Relaxed structures from a DFT study of an O vacancy holding one H in amorphous In-Si-Zn oxide (In:Si:Zn = 3:1:2)

They can include metastable forms and reference structures, such as a clean host or a free molecule. Learned potentials proposed many of the starting structures, and made any amorphous part.

A periodic cell (HIn30O84Si10Zn20, charge -1), relaxed in HSE06:
145
Lattice="12.1843 0 0 0 12.1843 0 0 0 12.1843" pbc="T T T"
In 6.393 3.763 0.208
Zn 9.848 10.911 0.172
Zn 6.735 9.706 0.369
Zn 3.482 2.376 0.64
O 5.79 11.44 0.581
O 10.527 6.92 0.68
In 3.641 8.196 0.823
In 3.618 11.446 0.776
O 0.603 2.572 1.003
O 1.483 11.011 1.093
O 8.386 10.082 1.22
O 7.37 7.46 1.339
O 5.515 2.14 1.356
O 1.553 8.389 1.388
O 10.698 0.017 1.468
In 0.545 0.594 1.53
Zn 9.162 8.201 1.547
O 8.496 1.475 1.619
Zn 6.533 0.583 1.898
O 2.768 1.016 1.903
O 1.481 5.529 1.873
O 3.719 3.996 1.952
O 3.949 6.676 2.125
In 12.126 7.396 2.145
O 6.842 4.44 2.16
O 9.847 4.481 2.177
O 3.932 9.815 2.243
In 0.169 3.974 2.368
Si 2.998 5.352 2.396
Si 9.793 0.883 2.496
O 10.681 8.841 2.555
Zn 8.37 3.244 2.71
Zn 7.154 6.277 2.799
In 1.86 10.248 3.046
Zn 8.093 10.668 2.985
O 10.679 2.083 3.127
In 5.382 3.238 3.193
O 11.611 5.776 3.449
O 6.474 11.674 3.522
Si 10.044 5.331 3.585
O 0.702 12.124 3.715
O 9.188 12.17 3.698
O 8.953 6.487 3.809
In 2.458 1.307 3.995
O 7.196 2.482 4.011
O 2.999 5.402 4.029
O 0.684 8.878 4.028
O 0.954 3.05 4.099
Zn 4.152 7.013 4.14
In 4.939 10.395 4.188
O 3.187 11.459 4.22
O 5.896 6.143 4.326
O 8.593 9.446 4.385
In 10.72 9.524 4.453
O 4.018 2.599 4.558
O 9.93 4.301 4.826
In 7.689 0.767 5.136
In 11.163 2.59 5.139
O 3.551 8.511 5.11
O 6.194 8.962 5.123
In 1.795 4.484 5.446
Si 7.634 9.524 5.682
Zn 0.171 11.79 5.675
H 5.592 4.157 5.818
Si 6.104 5.562 5.821
Zn 9.069 6.846 5.837
O 10.797 7.993 5.831
In 1.528 8.289 5.777
O 9.246 1.958 6.118
O 10.788 10.786 6.058
O 7.659 5.447 6.238
O 2.538 1.188 6.26
O 1.937 6.351 6.3
O 7.528 11.025 6.286
Zn 3.002 11.512 6.251
O 6.132 1.192 6.422
Zn 8.648 3.801 6.405
O 4.691 10.687 6.41
O 1.491 10.373 6.533
O 11.847 1.259 6.577
In 4.387 2.31 6.648
O 0.101 3.904 6.617
O 8.13 8.388 6.742
In 4.858 8.549 6.846
O 5.188 6.361 6.901
O 2.868 3.772 7.18
O 10.521 6.287 7.447
Si 11.115 7.784 7.416
In 1.231 2.288 7.594
O 0.491 8.16 7.678
In 5.857 11.75 7.745
Zn 10.32 10.597 7.896
In 10.163 1.717 8.075
In 2.829 5.971 8.071
O 9.462 3.77 8.234
O 3.307 8.133 8.405
In 11.397 4.769 8.471
O 5.989 9.19 8.5
In 1.851 9.71 8.475
O 4.79 1.413 8.59
O 10.321 8.628 8.579
Zn 6.008 5.036 8.688
O 8.304 1.088 8.851
In 7.953 8.516 8.856
O 8.659 10.603 8.895
O 11.114 12.154 8.937
O 1.526 0.721 8.998
O 3.598 10.852 8.962
Zn 6.501 2.573 9.068
O 11.939 2.823 9.135
O 1.135 5.518 9.286
O 7.196 6.476 9.334
O 4.201 5.362 9.44
Zn 8.545 5.007 9.513
Zn 3.376 0.522 9.617
Si 8.134 11.889 9.701
O 6.502 11.665 9.799
Si 0.309 12.158 9.81
In 4.518 9.282 9.97
O 0.77 10.588 9.968
O 10.265 5.822 10.14
In 10.499 7.863 10.79
Si 1.076 6.008 10.858
O 0.499 7.523 10.91
O 8.414 8.337 10.896
Si 3.849 5.02 11.001
O 6.884 2.207 11.078
In 12.146 2.769 11.216
O 8.793 12.083 11.17
Zn 5.748 0.622 11.286
O 0.171 0.656 11.267
O 3.387 3.528 11.266
O 2.658 6.122 11.386
O 3.801 0.696 11.48
In 6.977 6.849 11.512
O 3.082 9.586 11.542
O 0.203 4.88 11.641
O 7.984 4.957 11.591
Zn 8.748 1.767 11.732
O 10.15 3.022 11.673
O 5.484 8.449 11.675
O 11.055 9.614 11.739
O 5.231 5.405 11.788
In 0.913 9.509 11.863
In 10.034 5.029 12.152

A periodic cell (In30O85Si10Zn20), relaxed in r2SCAN:
145
Lattice="12.1843 0 0 0 12.1843 0 0 0 12.1843" pbc="T T T"
In 6.101 3.714 0.188
O 12.023 5 0.235
In 9.705 5.121 0.172
Zn 10.045 11.043 0.186
In 3.824 8.045 0.43
Zn 3.388 2.381 0.594
O 0.807 2.492 0.744
O 10.305 7.04 0.663
Zn 6.729 9.894 0.735
O 5.902 11.649 0.869
O 1.737 10.958 1.119
O 1.68 8.259 1.194
O 8.551 10.258 1.261
In 3.817 11.699 1.283
O 10.754 0.334 1.413
O 7.315 7.721 1.416
In 0.694 0.525 1.542
O 5.352 2.105 1.459
Zn 9.215 8.393 1.596
O 8.482 1.642 1.751
O 3.469 3.975 1.769
O 4.21 9.59 1.893
O 4.104 6.709 2.018
In 12.18 7.285 2.02
O 2.725 1.179 2.061
O 6.388 4.491 2.113
Zn 6.618 0.826 2.191
In 0.357 3.929 2.192
Si 3.174 5.42 2.379
O 1.594 5.692 2.396
Si 9.913 1.223 2.489
O 8.92 5.126 2.472
O 10.87 8.866 2.514
Zn 7.095 6.24 2.573
Zn 8.033 3.43 2.8
In 2.249 9.616 2.834
O 10.705 2.547 3.004
O 11.408 5.541 3.033
Zn 8.482 10.878 3.045
In 5.069 3.274 3.257
O 0.553 0.147 3.643
O 3.345 11.3 3.621
O 6.72 11.658 3.626
Si 9.943 5.557 3.703
O 9.515 0.294 3.799
O 6.931 2.33 3.884
O 3.749 5.205 3.933
O 0.884 8.533 3.912
Zn 4.62 7.05 3.977
In 2.412 0.935 4.203
O 0.881 3.22 4.195
In 5.11 10.402 4.198
O 9.621 7.013 4.319
O 6.306 6.183 4.381
O 8.819 9.588 4.391
In 10.867 8.934 4.566
O 3.755 2.531 4.692
O 3.709 8.494 4.78
O 9.787 4.514 4.928
Zn 11.451 11.999 4.982
In 7.691 0.789 5.153
In 11.134 3.012 5.173
In 2.383 4.243 5.171
O 6.418 9.017 5.207
In 1.737 7.963 5.7
Si 7.878 9.589 5.702
Si 6.227 5.612 5.914
O 10.95 10.509 5.97
O 5.82 4.036 6.085
O 9.051 2.141 6.184
O 2.139 6.007 6.202
Zn 9.167 6.686 6.173
O 11.783 7.875 6.175
O 4.636 10.768 6.23
O 2.468 0.74 6.336
O 11.587 1.314 6.305
O 7.745 11.094 6.327
O 6.148 1.12 6.495
O 7.704 5.586 6.578
In 4.553 2.398 6.75
Zn 7.906 3.626 6.671
O 5.205 6.58 6.73
In 4.826 8.696 6.717
O 8.545 8.521 6.78
O 1.999 9.497 7.088
Zn 2.896 11.201 7.05
O 2.71 3.42 7.166
O 0.051 3.875 7.185
In 1.11 1.967 7.389
O 10.485 6.168 7.573
Si 11.514 7.423 7.694
In 5.98 11.635 7.7
Zn 10.578 10.325 7.844
In 10.031 1.328 7.893
In 1.789 5.136 8.088
O 6.183 9.511 8.246
O 0.805 7.065 8.328
O 8.168 3.624 8.623
O 3.941 8.155 8.604
O 8.197 0.79 8.746
Zn 5.017 6.482 8.703
O 10.858 8.537 8.685
O 11.353 11.968 8.66
O 4.966 1.874 8.769
In 10.86 4.496 8.787
In 7.953 8.57 8.815
O 4.018 11.317 8.805
In 1.951 8.735 9.027
O 8.916 10.482 9.029
O 1.558 0.902 9.14
Zn 6.827 2.317 9.177
O 11.004 2.513 9.316
O 3.537 5.362 9.329
O 6.815 6.73 9.361
Zn 8.024 5.212 9.644
Zn 3.54 0.847 9.676
Si 0.416 12.011 9.721
O 1.02 10.503 9.849
Si 8.213 11.713 9.801
O 0.597 4.703 9.915
In 4.802 9.72 9.904
O 6.591 11.495 10.046
O 9.913 5.701 10.248
In 10.524 7.871 10.835
O 8.486 8.3 10.796
Si 3.73 5.213 10.949
O 0.4 7.245 10.989
O 2.92 9.047 10.961
O 0.025 0.384 11.202
O 6.901 2.164 11.175
O 8.979 12.166 11.159
In 11.752 2.453 11.265
O 4.261 3.738 11.344
Si 0.747 5.68 11.253
Zn 5.782 0.58 11.436
O 4.769 6.354 11.479
O 3.801 0.724 11.601
In 6.876 7.134 11.564
O 5.654 8.922 11.621
O 7.587 5.108 11.69
O 2.322 5.581 11.684
O 11.163 9.661 11.741
Zn 8.66 1.758 11.884
In 1.012 9.609 11.862
O 9.979 3.098 12.086

A periodic cell (HIn30O84Si10Zn20, charge +1), relaxed in r2SCAN:
145
Lattice="12.1843 0 0 0 12.1843 0 0 0 12.1843" pbc="T T T"
In 10.095 5.004 0.008
In 6.403 3.647 0.311
Zn 9.867 10.843 0.281
Zn 6.767 9.518 0.458
O 5.817 11.293 0.633
Zn 3.464 2.247 0.665
O 10.543 6.957 0.698
In 3.643 8.157 0.807
In 3.631 11.403 0.765
O 0.704 2.561 1.012
O 1.507 10.954 1.128
O 1.552 8.272 1.205
O 8.41 10.027 1.305
O 7.31 7.496 1.377
O 10.658 0.089 1.481
In 0.557 0.559 1.514
O 5.5 2.093 1.533
O 3.67 3.974 1.578
O 8.441 1.51 1.709
Zn 9.153 8.123 1.703
Zn 6.468 0.493 1.936
O 2.821 0.9 1.99
O 1.448 5.523 1.976
O 9.652 4.543 2.119
O 3.947 6.636 2.094
Si 3.018 5.29 2.227
In 12.159 7.384 2.192
O 3.883 9.775 2.245
O 6.664 4.463 2.268
In 0.143 3.903 2.43
Si 9.786 0.947 2.556
Zn 8.261 3.295 2.648
O 10.702 8.901 2.565
Zn 7.021 6.321 2.847
Zn 8.128 10.667 3.044
In 1.838 10.201 3.111
O 10.646 2.178 3.171
In 5.081 3.344 3.24
O 11.511 5.73 3.384
Si 9.916 5.391 3.519
O 6.474 11.632 3.584
O 0.661 11.995 3.632
O 8.885 6.628 3.7
O 9.189 0.033 3.766
O 3.309 5.031 3.825
O 0.73 8.67 3.957
In 2.451 1.091 4.104
O 7.134 2.531 4.094
O 0.899 2.947 4.135
In 4.915 10.27 4.059
Zn 3.992 6.85 4.232
O 5.835 6.26 4.389
O 8.552 9.539 4.55
In 10.735 9.518 4.491
O 3.172 11.244 4.5
O 3.834 2.553 4.692
H 7.282 3.162 4.815
O 9.711 4.41 4.776
O 3.598 8.519 5.055
In 10.991 2.855 5.239
In 7.731 0.687 5.261
In 2.071 4.196 5.333
O 6.099 9.228 5.432
Zn 0.081 12.068 5.606
In 1.567 8.054 5.717
Si 5.966 5.451 5.806
Zn 8.899 6.796 5.801
O 10.703 7.881 5.764
Si 7.632 9.616 5.879
O 2.446 6.177 5.976
O 10.911 10.824 6.045
O 1.869 0.74 6.148
O 5.943 1.086 6.241
O 9.017 2.097 6.237
O 7.556 5.419 6.176
O 7.555 11.103 6.544
Zn 2.691 11.221 6.546
O 11.567 1.427 6.616
O 0.172 4.026 6.607
In 4.939 2.873 6.716
Zn 8.255 3.76 6.929
O 5.15 6.371 6.937
O 8.156 8.426 6.871
In 4.684 8.536 6.933
O 1.405 9.787 6.869
O 2.886 3.571 7.232
Si 11.049 7.544 7.303
O 0.468 7.218 7.423
O 10.12 6.251 7.539
O 4.199 10.58 7.52
In 1.177 2.218 7.554
In 5.755 11.896 7.779
Zn 10.531 10.584 7.915
In 2.741 5.763 7.964
O 6.598 3.683 8.091
In 10.178 1.691 8.184
In 11.388 4.776 8.425
O 9.479 3.719 8.473
O 10.911 8.677 8.512
Zn 5.922 5.457 8.57
O 3.112 7.948 8.575
O 4.929 1.53 8.675
In 1.133 8.836 8.711
O 5.88 8.859 8.651
O 8.352 0.943 8.902
O 11.359 12.116 8.925
In 7.886 8.488 8.955
O 8.868 10.453 8.988
O 1.772 0.812 9.072
O 11.96 2.805 9.147
Zn 6.742 2.241 9.292
O 4.163 5.187 9.336
O 1.156 5.342 9.295
O 7.285 6.423 9.437
Zn 8.62 5.018 9.632
Si 8.215 11.72 9.747
O 6.569 11.504 9.782
Si 0.565 12.12 9.802
Zn 3.416 1.596 9.867
O 1.065 10.548 9.927
In 4.383 9.013 9.981
O 10.33 5.866 10.192
O 0.647 7.559 10.637
Si 1.114 5.962 10.814
Si 3.822 4.83 10.889
In 10.488 7.869 10.864
O 3.262 3.308 11.02
O 8.392 8.322 10.975
O 6.945 2.061 11.219
In 0.037 2.746 11.218
O 8.813 11.994 11.234
Zn 5.845 0.395 11.305
O 0.362 0.599 11.283
O 2.69 5.964 11.367
O 3.921 0.712 11.525
O 3.165 9.666 11.507
In 6.962 6.741 11.589
O 11.095 9.672 11.634
O 10.22 2.963 11.738
O 0.206 4.932 11.686
O 8.001 4.873 11.669
O 5.226 5.148 11.655
O 5.432 8.274 11.715
Zn 8.856 1.67 11.833
In 0.942 9.566 11.855

A periodic cell (HIn30O84Si10Zn20, charge +1), relaxed in HSE06:
145
Lattice="12.1843 0 0 0 12.1843 0 0 0 12.1843" pbc="T T T"
In 6.495 3.62 0.265
Zn 9.847 10.801 0.288
Zn 6.794 9.523 0.401
O 5.812 11.27 0.603
Zn 3.531 2.254 0.67
O 10.531 6.963 0.687
In 3.631 11.389 0.736
In 3.629 8.154 0.936
O 0.61 2.558 1.019
O 1.505 10.964 1.102
O 1.527 8.293 1.266
O 8.395 9.998 1.332
O 5.52 2.082 1.45
O 7.296 7.423 1.439
O 10.666 0.046 1.491
In 0.559 0.566 1.476
O 8.412 1.417 1.676
O 3.69 3.974 1.695
Zn 9.126 8.091 1.746
Zn 6.476 0.467 1.916
O 2.817 0.906 1.94
O 1.362 5.46 1.851
O 9.996 4.564 2.125
O 6.886 4.354 2.21
O 3.841 6.597 2.187
In 12.129 7.411 2.201
Si 2.901 5.252 2.28
O 3.87 9.805 2.263
In 0.028 3.921 2.401
Si 9.727 0.847 2.542
O 10.682 8.894 2.586
Zn 8.528 3.254 2.719
Zn 7.034 6.201 2.887
In 5.23 3.322 3.148
In 1.809 10.252 3.083
Zn 8.044 10.593 3.074
O 10.436 2.145 3.197
Si 10.023 5.459 3.554
O 11.586 5.896 3.571
O 6.421 11.609 3.579
O 0.676 12.084 3.587
O 8.884 6.597 3.681
O 9.152 12.12 3.756
O 2.974 5.045 3.889
In 2.494 1.146 4.045
O 0.714 8.774 4.005
O 7.213 2.527 4.083
O 0.741 3.003 4.129
In 4.87 10.267 4.114
Zn 3.932 6.725 4.347
O 5.692 5.804 4.353
O 3.13 11.267 4.446
In 10.718 9.518 4.5
O 4.021 2.468 4.553
O 8.55 9.49 4.57
O 9.709 4.393 4.707
H 7.403 3.127 4.813
O 3.627 8.483 5.065
In 7.753 0.679 5.245
In 10.921 2.82 5.242
In 1.702 4.403 5.371
O 6.108 9.137 5.369
Zn 0.088 12.122 5.531
In 1.587 8.158 5.735
O 10.604 7.924 5.798
Si 5.943 5.321 5.904
Zn 8.865 6.781 5.865
Si 7.603 9.581 5.872
O 2.426 6.271 6.036
O 10.975 10.831 6.025
O 1.902 0.822 6.077
O 9.034 2.092 6.223
O 7.546 5.342 6.152
O 6.076 1.211 6.313
O 7.506 11.085 6.486
Zn 2.672 11.286 6.497
O 11.594 1.434 6.613
In 4.832 2.886 6.555
O 0.04 4.057 6.617
O 5.181 6.378 6.936
O 8.075 8.42 6.917
In 4.697 8.586 6.94
O 1.476 9.827 6.947
Zn 8.292 3.728 7.01
O 2.787 3.612 7.094
O 4.324 10.673 7.179
Si 11.015 7.577 7.313
O 0.438 7.297 7.38
In 1.193 2.218 7.533
O 10.12 6.265 7.541
In 5.774 11.959 7.746
Zn 10.557 10.595 7.897
In 2.785 5.758 7.965
In 10.26 1.7 8.209
O 9.633 3.691 8.453
O 7.005 3.945 8.535
In 11.392 4.81 8.462
O 10.898 8.694 8.534
O 4.919 1.649 8.603
Zn 5.915 5.528 8.633
O 3.119 7.936 8.585
In 1.121 8.826 8.733
O 5.784 8.971 8.706
O 8.428 0.976 8.891
O 8.854 10.477 8.938
O 11.399 12.113 8.923
O 1.814 0.775 9.022
In 7.797 8.571 9.001
O 12.07 2.819 9.148
O 1.16 5.407 9.24
Zn 6.727 2.242 9.262
O 4.16 5.127 9.34
O 7.229 6.567 9.512
Zn 8.513 4.961 9.59
O 6.593 11.592 9.712
Si 8.242 11.756 9.709
Si 0.61 12.112 9.788
Zn 3.436 1.589 9.857
O 1.088 10.538 9.947
In 4.344 8.797 10.091
O 10.243 5.917 10.168
O 0.672 7.569 10.637
Si 1.127 5.973 10.778
Si 3.83 4.795 10.906
In 10.425 7.891 10.871
O 8.335 8.431 11.032
O 3.259 3.285 11.055
O 6.976 2.029 11.2
In 0.036 2.738 11.21
O 8.828 11.962 11.206
Zn 5.866 0.385 11.3
O 0.413 0.615 11.253
O 2.695 5.939 11.336
O 3.939 0.672 11.486
O 0.184 4.931 11.581
In 6.994 6.746 11.643
O 3.154 9.586 11.56
O 11.104 9.651 11.639
O 10.216 2.969 11.703
O 8.029 4.896 11.669
O 5.232 5.091 11.67
Zn 8.877 1.638 11.816
O 5.405 8.202 11.809
In 0.943 9.54 11.866
In 10.122 5.021 12.125

A periodic cell (HIn30O84Si10Zn20, charge +1), relaxed in r2SCAN:
145
Lattice="12.1843 0 0 0 12.1843 0 0 0 12.1843" pbc="T T T"
Zn 9.861 10.842 0.234
In 6.625 3.645 0.303
Zn 6.78 9.582 0.377
O 10.6 7.036 0.638
O 5.832 11.324 0.602
Zn 3.511 2.289 0.697
In 3.675 11.371 0.718
O 0.871 2.507 0.935
In 3.62 8.061 0.889
O 1.547 10.938 1.073
O 1.521 8.268 1.277
O 8.414 10.018 1.269
In 0.584 0.517 1.401
O 5.512 2.14 1.361
O 7.356 7.412 1.437
O 10.697 0.054 1.453
O 8.377 1.298 1.554
Zn 9.156 8.138 1.655
O 3.645 3.964 1.811
Zn 6.511 0.562 1.951
O 2.889 0.859 1.971
O 1.217 5.392 2.008
O 7.075 4.382 2.242
O 10.271 4.787 2.17
In 12.138 7.372 2.25
O 3.866 9.742 2.224
In 12.085 3.682 2.254
O 3.664 6.588 2.295
Si 2.792 5.198 2.389
Si 9.672 0.83 2.456
O 10.681 8.873 2.58
Zn 7.094 6.237 2.908
Zn 8.043 10.622 3.01
O 10.347 2.199 3.058
In 5.395 3.304 3.144
In 1.821 10.218 3.059
Zn 8.496 3.299 3.177
O 6.402 11.577 3.537
O 0.664 12.063 3.585
Si 10.114 5.514 3.662
O 9.164 12.134 3.721
O 8.932 6.608 3.753
O 7.054 2.312 3.948
In 2.463 1.072 4.029
O 2.826 4.974 4.023
O 11.631 6.055 3.977
O 0.681 8.795 4.017
In 4.873 10.218 4.037
O 0.578 3.08 4.123
O 5.639 5.821 4.257
Zn 3.844 6.713 4.392
O 3.876 2.623 4.486
H 3.352 3.467 4.462
O 8.511 9.524 4.527
In 10.68 9.572 4.482
O 3.149 11.233 4.476
O 9.675 4.295 4.634
In 1.004 4.947 5.105
O 3.593 8.487 5.091
In 7.583 0.723 5.181
In 10.874 2.656 5.185
O 6.075 9.155 5.363
Zn 0.179 12.03 5.661
Si 5.904 5.29 5.801
Zn 8.802 6.858 5.831
O 10.539 8.017 5.838
In 1.546 8.316 5.798
Si 7.574 9.624 5.84
O 1.938 0.831 6.069
O 7.505 5.404 6.098
O 2.212 6.36 6.054
O 10.955 10.841 6.059
O 5.797 1.087 6.227
O 9.018 2.044 6.195
O 7.471 11.122 6.469
Zn 2.801 11.357 6.548
O 11.634 1.415 6.633
O 12.155 4.062 6.644
In 4.941 2.912 6.787
Zn 8.251 3.729 6.856
O 5.083 6.322 6.857
O 8.029 8.436 6.861
In 4.725 8.557 6.952
O 1.448 10.004 6.976
O 2.917 3.577 7.279
O 10.117 6.206 7.446
Si 10.898 7.616 7.351
In 1.234 2.325 7.467
O 0.332 7.519 7.5
O 4.268 10.605 7.458
In 5.775 11.943 7.812
In 2.867 5.639 7.879
Zn 10.507 10.592 7.914
O 6.676 3.756 8.12
In 10.224 1.7 8.179
O 9.483 3.708 8.448
In 11.363 4.821 8.483
Zn 5.982 5.534 8.543
O 3.193 7.93 8.547
O 10.473 8.612 8.597
O 4.971 1.596 8.717
O 5.903 8.85 8.695
In 1.313 8.89 8.757
O 8.364 0.997 8.853
O 8.809 10.541 8.91
O 11.375 12.104 8.912
O 1.78 0.848 9.011
In 7.955 8.549 8.959
O 11.998 2.845 9.12
O 1.218 5.431 9.209
Zn 6.797 2.299 9.289
O 4.259 5.244 9.384
O 7.333 6.478 9.444
Zn 8.617 5.02 9.583
Si 8.219 11.794 9.722
O 6.581 11.58 9.805
Si 0.598 12.135 9.76
Zn 3.416 1.629 9.861
O 1.114 10.575 9.948
O 10.345 5.909 10.144
In 4.434 8.868 10.056
O 0.713 7.603 10.608
Si 1.195 6.005 10.744
In 10.475 7.929 10.812
Si 3.907 4.858 10.93
O 8.364 8.397 11.022
O 3.3 3.355 11.065
O 0.384 0.619 11.237
O 7.065 2.082 11.181
In 0.137 2.767 11.165
O 8.908 12.032 11.166
Zn 5.854 0.496 11.327
O 2.753 6.008 11.366
O 3.908 0.712 11.498
O 3.166 9.547 11.526
O 8.123 4.914 11.628
O 0.273 4.955 11.578
In 7.023 6.752 11.622
O 11.122 9.71 11.586
Zn 8.964 1.686 11.834
O 5.294 5.131 11.752
O 5.443 8.217 11.822
O 10.36 2.991 11.896
In 0.953 9.514 11.858
In 10.206 5.076 12.144

A periodic cell (HIn30O84Si10Zn20, charge +1), relaxed in HSE06:
145
Lattice="12.1843 0 0 0 12.1843 0 0 0 12.1843" pbc="T T T"
Zn 9.859 10.84 0.241
In 6.619 3.656 0.289
Zn 6.766 9.583 0.414
O 10.596 7.027 0.636
O 5.818 11.325 0.605
Zn 3.536 2.293 0.691
In 3.672 11.376 0.715
O 0.813 2.491 0.934
In 3.61 8.08 0.923
O 1.551 10.947 1.071
O 1.513 8.293 1.297
O 8.414 10.012 1.286
In 0.581 0.514 1.415
O 5.513 2.161 1.359
O 7.35 7.412 1.434
O 10.699 0.052 1.475
O 8.375 1.273 1.545
Zn 9.157 8.136 1.659
O 3.64 3.978 1.819
Zn 6.503 0.576 1.967
O 2.898 0.861 1.962
O 1.217 5.405 1.992
In 12.094 3.706 2.246
O 7.075 4.372 2.227
O 10.284 4.791 2.158
In 12.131 7.373 2.231
O 3.865 9.753 2.233
O 3.657 6.594 2.302
Si 2.785 5.208 2.391
Si 9.662 0.83 2.46
O 10.687 8.85 2.606
Zn 7.098 6.22 2.899
In 1.816 10.213 3.049
Zn 8.048 10.624 3.032
O 10.316 2.203 3.062
In 5.394 3.319 3.134
Zn 8.488 3.293 3.178
O 6.387 11.56 3.533
Si 10.113 5.52 3.643
O 0.695 12.08 3.566
O 8.928 6.604 3.741
O 9.146 12.148 3.728
O 7.034 2.295 3.918
In 2.519 1.034 4.021
O 2.79 4.981 4.021
O 11.623 6.073 3.958
O 0.7 8.809 4.041
O 0.519 3.138 4.122
In 4.872 10.209 4.051
O 5.632 5.754 4.261
H 3.335 3.461 4.439
Zn 3.852 6.683 4.413
O 3.87 2.63 4.454
O 8.524 9.525 4.545
In 10.69 9.526 4.503
O 3.147 11.209 4.466
O 9.673 4.311 4.619
In 0.972 4.974 5.102
O 3.612 8.461 5.111
In 7.585 0.742 5.179
In 10.859 2.681 5.176
O 6.082 9.151 5.359
Zn 0.159 12.064 5.605
Si 5.905 5.274 5.819
Zn 8.793 6.861 5.844
In 1.577 8.316 5.807
Si 7.573 9.632 5.844
O 10.516 7.996 5.861
O 1.935 0.834 6.042
O 10.997 10.816 6.042
O 7.504 5.402 6.101
O 2.199 6.348 6.073
O 5.833 1.125 6.247
O 9.018 2.062 6.182
O 7.464 11.134 6.453
Zn 2.782 11.353 6.55
O 11.627 1.436 6.609
O 12.18 4.07 6.659
In 4.957 2.926 6.811
O 5.094 6.331 6.85
Zn 8.249 3.732 6.879
O 8.016 8.454 6.878
In 4.735 8.568 6.963
O 1.485 9.975 7
O 2.93 3.546 7.316
Si 10.902 7.614 7.371
O 4.312 10.625 7.369
In 1.235 2.315 7.451
O 10.133 6.204 7.477
O 0.335 7.535 7.492
In 5.78 11.954 7.797
In 2.849 5.602 7.878
Zn 10.522 10.591 7.902
In 10.245 1.716 8.17
O 6.693 3.773 8.158
O 9.5 3.713 8.452
In 11.371 4.811 8.489
Zn 5.972 5.543 8.549
O 3.195 7.938 8.56
O 10.491 8.617 8.608
O 4.981 1.592 8.712
O 5.875 8.867 8.724
In 1.316 8.876 8.767
O 8.407 1.01 8.857
O 8.811 10.545 8.892
O 11.387 12.11 8.891
O 1.785 0.835 8.993
In 7.925 8.571 8.968
O 12.006 2.836 9.114
O 1.208 5.438 9.205
Zn 6.807 2.281 9.289
O 4.243 5.26 9.382
O 7.318 6.498 9.451
Zn 8.624 5.05 9.574
Si 8.24 11.803 9.705
Si 0.602 12.133 9.746
O 6.603 11.612 9.774
Zn 3.42 1.62 9.856
O 1.1 10.566 9.947
In 4.417 8.788 10.089
O 10.353 5.914 10.154
O 0.722 7.594 10.618
Si 1.189 5.994 10.743
In 10.472 7.929 10.814
Si 3.904 4.854 10.925
O 8.371 8.391 11.008
O 3.322 3.348 11.059
O 0.387 0.621 11.217
O 7.057 2.086 11.187
In 0.096 2.749 11.163
O 8.918 12.02 11.153
Zn 5.858 0.481 11.319
O 2.744 5.989 11.362
O 3.913 0.698 11.491
O 3.163 9.527 11.539
O 0.268 4.937 11.564
O 8.116 4.931 11.63
In 7.032 6.763 11.625
O 11.129 9.684 11.621
O 5.293 5.128 11.735
Zn 8.948 1.675 11.832
O 5.432 8.201 11.846
O 10.331 3.002 11.862
In 0.957 9.52 11.861
In 10.196 5.076 12.135
